First-principles data

- a-InGaZnO₄ model prepared by cooling at 3 K/ps, O atom (bonded to 1 In, 1 Ga and 1 Zn; 3.87 Å from the defect) at an O vacancy (charge +2; the missing O was bonded to 1 In, 1 Ga and 1 Zn; nearest metals Zn at 2.3 Å, Zn at 2.8 Å, Ga at 3.0 Å, Ga at 3.0 Å and In at 3.2 Å): r2SCAN meta-GGA (remark: such values missed their lab check; a learned potential made the glass) ¹⁷O quadrupolar coupling constant C_Q 5.65 MHz, ηQ 0.89